Calculated properties

Compound, Space group, Case, Theory, Remark, Result
BaBiIn3, "I4mm, tetragonal", "(100) facet, thickness t = 4.9 Å", DFT-PBEsol, "doubtful: the cells may differ in a second way, such as a distortion that only some of them made, so their differences needn't come from the stated change", distance between the top and bottom atomic planes of the slab 4.385 angstrom
AuBr2Rb3, "I4/mmm, tetragonal", "Ba substituting for Rb (next to 4 Au and 2 Br), 1/15 substitution", DFT-PBEsol, doubtful, substitution energy E_sub -0.64 eV
N4Sc4Zr, "I4/m, tetragonal", "neutral vacant Zr site, 36-atom simulation cell, with respect to the elemental phases", DFT (r2SCAN), -, defect formation energy 3.16 eV
stannite silver zinc tin sulfide, -, "Gd substituting for Ag, 1/8 substitution", DFT-PBEsol, doubtful, total magnetic moment per cell 6.728 μB; maximum site-projected spin moment 6.785 μB